{"formula": "RhAl", "sg": "Pm-3m", "case": "Zn solute, rich limits set by the pure elements or spontaneous vacancies, ignoring other compounds", "xc": "DFT (r2SCAN)", "remark": "this method missed its lab check; this route is in doubt", "Q (V_Rh mechanism, equilibrium, Rh-rich, from the most stable site) [eV]": 9.13, "Q (V_Rh mechanism, equilibrium, Al-rich, from the most stable site) [eV]": 3.78}
{"formula": "monoclinic HfO2", "sg": "P2_1/c", "case": "calcium–fluorine defect pair (Ca_Hf–F_i), net spin 1 μB at charge -2 and 0 μB at charge -3, in a metastable form at charge -2", "xc": "hybrid DFT (HSE06)", "remark": "one charge is never the lowest (negative U)", "charge-state transition level (2−/3−) referenced to the VBM [eV]": 1.84, "charge-state transition level (2−/3−) under the CBM [eV]": 3.88}
{"formula": "diffusion of the pair of substitutional Si and a vacancy on Ni sites along the Σ3 (112)[1-10] symmetric tilt grain boundary in CsCl-type NiAl", "xc": "DFT-PBEsol", "remark": "not checked against measurements; the defect's lowest form includes an antisite, and might come apart", "point-defect segregation energy from bulk NiAl (negative if exothermic) [eV]": -0.71}
{"formula": "cubic Sc2O3", "sg": "Ia-3", "case": "gallium interstitial, in the lowest form on its migration path", "xc": "hybrid DFT (HSE06)", "remark": "not checked against measurements", "defect relaxation volume in charge state +3 at EF = E_VBM [Å^3]": 8.8, "defect relaxation volume in charge state +3 at EF = E_CBM [Å^3]": 12.7}
{"formula": "Si", "case": "platinum–sulfur defect pair (Pt_Si–S_Si), charge +1, spin 1/2, about C1 symmetry, nucleus: Si with 4 Si at 2.35 to 2.36 Å, 5.94 Å from the atom with the most spin", "xc": "PBEsol on HSE06 geometries", "remark": "the isotropic part lacks core polarization", "Fermi-contact hyperfine coupling a for silicon-29 [MHz]": -27.3, "silicon-29 dipolar hyperfine coupling constant (A∥ − A_iso)/2 [MHz]": -3.39}
{"formula": "Ga dangling bond with two As and one O back-bond near the Al2O3/cation-terminated In0.5Ga0.5As(001) interface", "case": "0.5 Å into the In0.5Ga0.5As from interface 2, the lower cation-terminated (001) face of In0.5Ga0.5As against Al2O3, total charge 0, reaction: Ga-H + NH3 → Ga-NH2 + H2", "xc": "r2SCAN+rVV10 + transition-state theory with a kT/h prefactor", "remark": "one path at one site in one model; not checked against measurements", "log10 of the ZPE-corrected forward rate constant in s⁻¹ at 125 °C": -3.5, "log10 of the ZPE-corrected forward rate constant in s⁻¹ at 400 °C": 3.4, "log10(k_rev/s⁻¹) with zero-point energy correction at 125 °C": -2.8, "log10(k_rev/s⁻¹) with zero-point energy correction at 400 °C": 3.9}
{"formula": "α-cristobalite SiO2(101) surface with a single-silanol density of 4.9 nm⁻²", "case": "reaction O-H* + VO(OiPr)3 → O-V(OH)(OiPr)3* (addition across a double bond), 1.63 nm² cell", "xc": "rev-vdW-DF2//r2SCAN+rVV10", "remark": "not checked against measurements", "energy barrier measured from the adsorbed state [eV]": 1.07, "saddle-point energy relative to the separated reactants [eV]": -0.14, "energy barrier of the reverse step [eV]": 0.39, "overall reaction barrier, maximum energy rise from any state to a subsequent state [eV]": 1.07}
{"formula": "amorphous Ga-Zn oxide (Ga:Zn = 5:1)", "case": "O atom (bonded to 3 Ga; 3.25 Å from the defect) at an O vacancy (charge 0; the missing O was bonded to 3 Ga; nearest metals Ga at 1.5 Å, Ga at 1.6 Å, Ga at 2.3 Å, Ga at 3.4 Å and Ga at 3.4 Å)", "xc": "HSE06 on r2SCAN geometries", "remark": "such values missed their lab check; a learned potential made the glass", "¹⁷O quadrupole coupling C_Q (eQV_zz/h) [MHz]": 5.21}
{"formula": "atomic Cl on the FM Ni(111) surface", "case": "2.1 Cl atoms/nm², most stable site", "xc": "rev-vdW-DF2", "Cl vib. freq. (fixed host, min. of 3 modes) [1/cm]": 133, "second lowest of the three Cl normal-mode frequencies in a rigid host [1/cm]": 137, "Cl vibrational frequency (highest of three modes, frozen lattice) [1/cm]": 233}
{"formula": "O-covered Mo(110) (2×1, 0.5 ML, threefold hollows)", "case": "band of the wag of NH2 bonded to Mo and N (one mode per cell) at the reacting site after the step N2H4 → NHNH2* + H* (N2H4 dissociates at a bond to H), 1.1 nm² cell", "xc": "r2SCAN+rVV10", "remark": "such values missed their lab check in r2SCAN+rVV10; the product may have lower forms", "ω_harm [1/cm]": 1104, "harmonic vibrational frequency upon H-to-D isotopic substitution [1/cm]": 803}
{"formula": "β-Ga2O3", "case": "hafnium–vacancy defect pair (Hf_Ga–Vac_Ga), charge 0, spin 1, on the Ga site with 4 O at a mean 1.84 Å and the Ga site with 4 O at a mean 1.84 Å, about C2h symmetry, nucleus: Hf with 6 O at 2.06 Å, part of the defect, 3.68 Å from the atom with the most spin", "xc": "DD-PBE0 on HSE06 geometries", "net spin within the atom's Voronoi cell [electrons]": -0.001}
{"formula": "4H-SiC", "case": "gallium–sulfur defect pair (Ga_Si–S_C), 4H polytype, charge 0, spin 1/2, on the hexagonal site of C and the hexagonal site of Si, about C1 symmetry", "xc": "r2SCAN on HSE06 geometries", "remark": "may not be the lowest state of this charge; the cell is far too small for this state; sensitive to the k-mesh", "net spin magnetization summed over all C sites [electrons]": 0.24, "net spin magnetization summed over all Ga sites [electrons]": 0.00, "net spin magnetization summed over all S sites [electrons]": 0.02, "net spin magnetization summed over all Si sites [electrons]": 0.73}
{"formula": "reconstructed amorphous Al2O3 with F", "case": "one impact of a neutral 5 eV H atom, incident along the normal, aimed at a point 0.1 Å from the highest Al atom, on a line that passes 0.84 Å from F 1.3 Å above the top and 0.10 Å from Al at the top, slab at 0 K, depths below the host's highest atom, negative above it", "xc": "r2SCAN molecular dynamics", "remark": "one trajectory, not a mean; a learned potential made the glass", "ΔE_pot(t = 72.8 fs) [eV]": 0.37}
{"formula": "Al(N(CH3)2)2Cl* → Al(N(CH3)2)Cl* + N(CH3)2* on the Al/Ru-terminated RuAl(110) surface", "xc": "rev-vdW-DF2", "remark": "this method missed its lab check", "energy barrier for the surface reaction from the adsorbed initial state [eV]": 0.62, "TS energy vs. gas-phase reactant [eV]": -2.35}
{"formula": "rutile TiO2", "sg": "P4_2/mnm", "case": "ruthenium substitutional on titanium, charge +1, spin 3/2, about D2h symmetry", "xc": "PBEsol on HSE06 geometries", "net spin magnetization summed over all O sites [electrons]": 1.07, "net spin magnetization summed over all Ru sites [electrons]": 1.79, "net spin magnetization summed over all Ti sites [electrons]": 0.14}
{"formula": "the aqueous cleavage of the Ti-O bond of Ti(OH)3-OTi(OH)3 (a cluster model of TiO2) by NH3", "case": "3 further explicit waters, etchant at 1 mol/L, a path on which the metal first binds the new group", "xc": "PBE0-D3(BJ)/SMD//B3LYP-D4", "remark": "this method missed its lab check; B3LYP-D4 and ωB97M-V disagree, so the saddle may be misplaced; the metal has fewer neighbors than in many solids, so may react far more easily than its film; the metal may hold too few waters; ωB97M-V's barriers on metals are below measured ones; forms with a further bridge, which can be much lower, were left out", "log10 of the reaction rate per bond in 1/s from the Eyring equation at 25 °C with 1 M etchant": 0.4}
{"formula": "ZnO", "case": "silicon–vacancy defect pair (Si_Zn–Vac_O), net spin 1 μB at charge +3 and 0 μB at charge +2", "xc": "hybrid DFT (HSE06)", "remark": "one charge is never the lowest (negative U); the pair isn't bound at some charges; from an extrapolated curve; such barriers missed their lab check, and real ones can be far lower", "classical barrier to electron trapping by the defect in charge state +3, from configuration-coordinate curves [eV]": 0.07}
{"formula": "amorphous multicomponent oxide with In, Ga and Zn cations in a mole ratio of 3:1:1", "case": "O atom (of a hydroxyl; neighbours In at 2.18 Å (which has 6 O), In at 2.21 Å (6 O), In at 2.44 Å (6 O); H at 0.994 Å; 0.99 Å from the defect) at interstitial H (charge +1; as a hydroxyl; nearest metals Zn at 2.2 Å, In at 2.4 Å, In at 2.6 Å, Ga at 2.6 Å and In at 2.9 Å)", "xc": "HSE06 ΔSCF on r2SCAN geometries", "remark": "a learned potential made the glass; without the cell's charged background, about 0.2 eV higher per unit of positive charge", "ΔEB(O 1s) with respect to the pristine-film O average [eV]": 1.15}
{"formula": "magnesium at the coincidence-lattice interface between Cu(111) and the C-terminated (-1-1-1) face of cubic 3C-SiC", "case": "one solute atom per 0.72 nm², matched at 13:9 surface cells, rotated by 13.9°, SiC strained by -1.4% and -1.4%", "xc": "DFT (r2SCAN)", "remark": "this method missed its lab check; an idealized interface, with no sites tried inside the SiC", "free-surface minus interface segregation energy per solute atom (Rice-Wang, negative = embrittling), with the solute on the Cu fracture surface [eV]": 0.46, "Δ(2γ_int), solute on the Cu fracture surface [J m⁻²]": 0.10}
{"formula": "Ti2N", "sg": "P4_2/mnm", "case": "Zn solute, rich limits set by the pure elements or spontaneous vacancies, ignoring other compounds", "xc": "DFT (r2SCAN)", "remark": "this method missed its lab check", "Q (V_Ti mechanism, equilibrium, Ti-rich, from the most stable site) [eV]": 6.03, "Q (V_Ti mechanism, equilibrium, N-rich, from the most stable site) [eV]": 3.62}
{"formula": "V_O with added S near the a-La2O3/a-SiO2 interface", "case": "1.8 Å into the amorphous La2O3 from interface 1", "xc": "hybrid DFT (HSE06)", "remark": "one site in one model; one charge is only metastable; the glass itself may hold the carrier; the defect moves or rebonds away from this site; includes a wider rearrangement of the stack; its depth differs with its charge; this method missed its lab check", "Et − Ev (0/-1), a-La2O3 [eV]": 5.06}
{"formula": "reaction Ru(cymene)(chd)(g) + 2/3 O3(g) → Ru(s) + cyclo[C(C(CH2)(CH3))CHCHC(CH3)CHCH](g) + C6H6(g) + 2 H2O(g)", "case": "chd: 1,3-cyclohexadiene, cymene: p-cymene", "xc": "r2SCAN+rVV10//rev-vdW-DF2", "remark": "this method missed its lab check, putting depositions too far uphill", "electronic energy change of the reaction, ΔE [eV]": -5.44, "ΔrG at 200 °C, pi = 1 bar for every gas [eV]": -7.40, "ΔrG at 300 °C, pi = 1 bar for every gas [eV]": -7.79, "ΔrG at 400 °C, pi = 1 bar for every gas [eV]": -8.17}
{"formula": "Al3Hf", "sg": "I4/mmm", "case": "unsupported nanowire of diameter 0.56 nm with its axis along [110], made, D022 structure, 8 atoms per repeat, as Al6Hf2", "xc": "DFT (r2SCAN)", "remark": "partly reconstructed from the ideal cut; magnetic here, unlike the bulk, perhaps spuriously", "average relaxation-induced bond strain with respect to the ideal as-cut geometry [%]": -1.4, "maximum internuclear distance across the wire [Å]": 3.8}
{"formula": "amorphous multicomponent oxide with In, Ga and Zn cations in a mole ratio of 1:1:2", "case": "Ga atom (bonded to 4 O; 2.97 Å from the defect) at an O vacancy (charge +2; the missing O was bonded to 2 Ga and 1 Zn; nearest metals Zn at 2.6 Å, Ga at 2.9 Å, Ga at 3.0 Å, Zn at 3.1 Å and Zn at 3.2 Å)", "xc": "DFT (r2SCAN)", "remark": "such values missed their lab check; a learned potential made the glass; includes a lasting rearrangement of the glass", "NQCC C_Q for Ga-71 [MHz]": 23.7, "asymmetry ηQ of the quadrupole coupling tensor": 0.12}